Computed values

We ran r2SCAN+rVV10 on a free-standing HfO2 slab (parent phase: monoclinic P21/c, orientation: (-111), cation layers: 5) (bare) (remark: not checked against measurements) and found that its effective coordination number in cation layer 1 (counted from the surface, mean of both faces) is 5.8, its effective coordination number in cation layer 2 (counted from the surface, mean of both faces) is 6.8 and its effective coordination number in cation layer 3 (counted from the surface, mean of both faces) is 6.7.